| Crystal | System | Theory | Remark | Result |
|---|---|---|---|---|
| single N atom inserted into amorphous Ta36Si14N50 | single-cell value, topmost saddle of the optimal percolation path, neighbors Ta (1.89 Å), Ta (1.99 Å), Ta (2.23 Å) | r²SCAN | a learned potential made the glass; no mode is imaginary here, as the unstable one also moves the host | N vibrational frequency (frozen host, lowest of three modes) 415 cm-1; intermediate of the three vibrational eigenfrequencies of the N atom in a static host 432 cm-1; ν_max of the three N modes (host fixed) 793 cm-1 |
| subsurface interstitial N under the Ir(100) surface | 1.7 N atoms/nm², most stable site 2.15 to 4.3 Å deep | rev-vdW-DF2 | the real surface reconstructs, unlike this one | N vibrational frequency (lowest of three modes, frozen lattice) 693 cm-1; N vib. freq. (fixed host, 2nd highest of 3 modes) 703 cm-1; N local vibrational mode (LVM) frequency, highest of three, host frozen 719 cm-1 |
| interstitial N in the subsurface of Si-terminated tetragonal MoSi2(112) | weakest-bound of 4 N_ads per cell (4.8 nm⁻²) taken to its lowest-energy site with depth between 2.15 and 4.3 Å, the rest remaining N_ads | rev-vdW-DF2 | - | N vibrational frequency (lowest of three modes, frozen lattice) 442 cm-1; N vib. freq. (fixed host, 2nd highest of 3 modes) 595 cm-1; N local vibrational mode (LVM) frequency, highest of three, host frozen 739 cm-1 |
| atomic N on the ferromagnetic Co(0001) surface | N at its most stable site, 2.1 atoms/nm² | rev-vdW-DF2 | - | N vibrational frequency (lowest of three modes, frozen lattice) 485 cm-1; N vib. freq. (fixed host, 2nd highest of 3 modes) 488 cm-1; N local vibrational mode (LVM) frequency, highest of three, host frozen 553 cm-1 |
| transition state for N penetration into the Mo(110) surface | weakest-bound atom of a 10.7 atoms/nm² N adlayer (6 per supercell), between its preferred adsorption site and its preferred subsurface site in the top 2.15 Å, others still adsorbed | rev-vdW-DF2 | the saddle leads to a state with another adatom moved | frequency ν of the softer of the two N vibrations perpendicular to the diffusion path, host held fixed 397 cm-1; ν⊥(N) (higher of two modes perpendicular to the path, fixed host) 643 cm-1 |
| an extra N atom in amorphous Ta4N5 | in one cell, at the highest saddle of the easiest endless path, with nearby atoms Ta 1.87, Ta 1.93, Ta 2.06 Å away | r²SCAN | a learned potential made the glass; no mode is imaginary here, as the unstable one also moves the host | N vibrational frequency (frozen host, lowest of three modes) 268 cm-1; intermediate of the three vibrational eigenfrequencies of the N atom in a static host 654 cm-1; ν_max of the three N modes (host fixed) 932 cm-1 |
| subsurface nitrogen occupying an interstitial position in Al-terminated theta-CuAl2(001) | 1.4 nitrogen atoms per nm², in the most stable of the sites lying up to 2.15 Å under the surface | rev-vdW-DF2 | - | N vibrational frequency (lowest of three modes, frozen lattice) 375 cm-1; N vib. freq. (fixed host, 2nd highest of 3 modes) 573 cm-1; N local vibrational mode (LVM) frequency, highest of three, host frozen 661 cm-1 |
| N at a subsurface interstitial site of Rh(100) | N areal density 1.7 nm⁻², energetically preferred site between 2.15 and 4.3 Å deep | rev-vdW-DF2 | - | N vibrational frequency (lowest of three modes, frozen lattice) 434 cm-1; N vib. freq. (fixed host, 2nd highest of 3 modes) 479 cm-1; N local vibrational mode (LVM) frequency, highest of three, host frozen 480 cm-1 |
| the transition state for diffusion of N into the W(110) surface | 1.8 N atoms/nm², between its most stable site on the surface and that up to 2.15 Å deep | rev-vdW-DF2 | - | frequency ν of the softer of the two N vibrations perpendicular to the diffusion path, host held fixed 580 cm-1; ν⊥(N) (higher of two modes perpendicular to the path, fixed host) 685 cm-1 |
| single N atom inserted into amorphous Ru50Ta50 | in one cell, at the most stable site, with nearby atoms Ta 2.03, Ta 2.07, Ta 2.15, Ta 2.22, Ta 2.22 Å away | r²SCAN | a learned potential made the glass | N vibrational frequency (frozen host, lowest of three modes) 395 cm-1; intermediate of the three vibrational eigenfrequencies of the N atom in a static host 440 cm-1; ν_max of the three N modes (host fixed) 656 cm-1 |
| TS for inward diffusion of N at Al-terminated RuAl(100) | the most weakly bound atom of an adsorbed layer of 9.8 N atoms/nm² (7 per cell), with the others left on the surface, between its most stable site up to 2.15 Å deep and that 2.15 to 4.3 Å deep | rev-vdW-DF2 | the saddle leads to a state with another adatom moved | frequency ν of the softer of the two N vibrations perpendicular to the diffusion path, host held fixed 422 cm-1; ν⊥(N) (higher of two modes perpendicular to the path, fixed host) 833 cm-1 |
| an extra N atom in amorphous TiSi | in one cell, at the highest saddle of the easiest endless path, with nearby atoms Si 1.81, Si 1.89, Ti 2.03, Ti 2.07, Ti 2.24 Å away | r²SCAN | a learned potential made the glass; no mode is imaginary here, as the unstable one also moves the host | N vibrational frequency (frozen host, lowest of three modes) 209 cm-1; intermediate of the three vibrational eigenfrequencies of the N atom in a static host 434 cm-1; ν_max of the three N modes (host fixed) 604 cm-1 |